compound; space group; method; elastic Debye temperature [K]
Cd₃Zn₂Se₃S₂; Cm; Stillinger-Weber (force field); 293.6